Q: What does r2SCAN give for ScBN2 (R-3m)?
A: The formation enthalpy is -1.55 eV/atom.

Q: What does r²SCAN+rVV10 give for PbCl2·2H2O (P1) (no spin)?
A: The formation enthalpy is -1.19 eV/atom.